DFT results

| formula | system | theory | remark | result |
|---|---|---|---|---|
| beta-gallium(III) oxide | In replacing Ga next to Be replacing Ga (InGa–BeGa), charge -1, on the Ga site with 4 O at 1.84 to 1.87 Å and the Ga site with 6 O at 1.94 to 2.07 Å, atom: In with 6 O at 2.08 to 2.27 Å, part of the defect | r2SCAN meta-GGA | - | ground-state partial charge on indium from Bader analysis 1.96 e |
| hydroxylated cubic bixbyite In2O3(111) (3.4 bridging OH/nm²) | surface In atom (bonded to 5 O, and to O of the adsorbate; 1.4 Å below the adsorbate-free surface's top heavy atom; one of 2 alike) beside reacted hexafluoroacetylacetone (enol) (split into C5HF6O2 (on In) and H (on O)), coverage 0.56 per nm² | r2SCAN on r2SCAN+rVV10 geometries | other products may be lower | initial-state Bader charge of In (no core hole) 1.95 e; Bader charge of In with the core hole (hole charge included) 2.38 e; initial-state In 3d5/2 CLS range over like atoms (max − min) 0.07 eV |